Computed values

## Cu2HgSnTe3S (#121), random alloy
r2SCAN+rVV10 results
average Cu–Te bond length: 2.58 angstrom
average Cu–S bond length: 2.29 angstrom
average Hg–Te bond length: 2.81 angstrom
average Hg–S bond length: 2.64 angstrom
average Sn–Te bond length: 2.78 angstrom
average Sn–S bond length: 2.50 angstrom

## Mg0.65Zn0.35WO4 (P2/c), random alloy
r²SCAN results
average Mg–O bond length: 2.09 angstrom
average Zn–O bond length: 2.11 angstrom

## Ta2Ni0.75Si0.25 (#140), random alloy
r²SCAN results
average Ta–Ni bond length: 2.63 angstrom
average Ta–Si bond length: 2.65 angstrom
mean nearest-neighbour Ni–Ni distance: 2.43 angstrom
average Ni–Si bond length: 2.44 angstrom
mean nearest-neighbour Si–Si distance: 2.56 angstrom

## Si0.625Cr0.375Se2 (#14), random alloy
r2SCAN+rVV10 results
average Si–Se bond length: 2.29 angstrom
average Cr–Se bond length: 2.32 angstrom

## Ga0.9Sc0.1TaO4 (#13), random alloy
r²SCAN results
average Ga–O bond length: 1.99 angstrom
average Sc–O bond length: 2.09 angstrom

## V0.75Fe1.25O3 (#167), random alloy
r2SCAN+U results
average V–O bond length: 2.02 angstrom
average Fe–O bond length: 2.04 angstrom

## TiCrGeC (P63/mmc), random alloy
r²SCAN results
average Ti–C bond length: 2.11 angstrom
average Cr–C bond length: 2.04 angstrom

## CdTe0.257S0.743 (#216), random alloy
r2SCAN+rVV10 results
average Cd–Te bond length: 2.79 angstrom
average Cd–S bond length: 2.55 angstrom

## Pb0.743Ba0.257Te (#225), random alloy
r2SCAN+rVV10 results
average Pb–Te bond length: 3.29 angstrom
average Ba–Te bond length: 3.42 angstrom

## HfRh0.233Co0.767 (Pm-3m), random alloy
r²SCAN results
average Hf–Rh bond length: 2.79 angstrom
average Hf–Co bond length: 2.76 angstrom

## SiGeON2 (#36), random alloy
r²SCAN results
average Si–O bond length: 1.63 angstrom
average Si–N bond length: 1.73 angstrom
average Ge–O bond length: 1.75 angstrom
average Ge–N bond length: 1.82 angstrom

## Ca2Ge0.25Si0.75O4 (#62), random alloy
r²SCAN results
average Ge–O bond length: 1.76 angstrom
average Si–O bond length: 1.64 angstrom

## Sc0.25Ti0.75Te (P63/mmc), random alloy
r2SCAN+rVV10 results
average Sc–Te bond length: 2.91 angstrom
average Ti–Te bond length: 2.87 angstrom

## Mg0.25Mn0.75Se (#186), random alloy
r2SCAN+rVV10 results
average Mg–Se bond length: 2.56 angstrom
average Mn–Se bond length: 2.53 angstrom

## Y0.5Gd0.5TiO3 (Pnma), random alloy
r2SCAN+U results
average Y–O bond length: 2.44 angstrom
average Gd–O bond length: 2.47 angstrom

## In0.75Mn0.25N (P63mc), random alloy
r²SCAN results
average In–N bond length: 2.16 angstrom
average Mn–N bond length: 1.99 angstrom

## Ag0.733Cu1.267ZnSnS4 (I-42m), random alloy
r²SCAN results
average Ag–S bond length: 2.51 angstrom
average Cu–S bond length: 2.30 angstrom

## MgTe0.896Se0.104 (#186), random alloy
r2SCAN+rVV10 results
average Mg–Te bond length: 2.79 angstrom
average Mg–Se bond length: 2.61 angstrom

## AgInTe1.5Se0.5 (#122), random alloy
r2SCAN+rVV10 results
average Ag–Te bond length: 2.77 angstrom
average Ag–Se bond length: 2.65 angstrom
average In–Te bond length: 2.80 angstrom
average In–Se bond length: 2.63 angstrom

## Nb1.5Fe0.5O5 (#15), random alloy
r²SCAN results
average Nb–O bond length: 2.00 angstrom
average Fe–O bond length: 1.88 angstrom

## Pd0.5Ni0.5Te2 (#164), random alloy
r2SCAN+rVV10 results
average Pd–Te bond length: 2.70 angstrom
average Ni–Te bond length: 2.59 angstrom

## Co1.5Rh0.5MnSn (#225), random alloy
r²SCAN results
average Co–Mn bond length: 2.60 angstrom
average Co–Sn bond length: 2.61 angstrom
average Rh–Mn bond length: 2.66 angstrom
average Rh–Sn bond length: 2.65 angstrom

## Ga0.75V0.25N (#186), random alloy
r²SCAN results
average Ga–N bond length: 1.95 angstrom
average V–N bond length: 1.98 angstrom

## HgS0.5Te0.5 (#154), random alloy
r2SCAN+rVV10 results
average Hg–S bond length: 2.42 angstrom
average Hg–Te bond length: 2.68 angstrom